DFT results

Within r2SCAN, monoclinic CaAuO$_{2}$ (C2/m, no. 12) is found to have an electron density of states mass of 0.90 m_e, an effective density of conduction states at 300 K of 2.1e+19 per cm³, a distance to the next conduction band of 2.44 eV, a hole mass of 0.69 m_e, a hole density of states mass of 2.4 m_e and an effective density of valence states at 300 K of 9.1e+19 per cm³.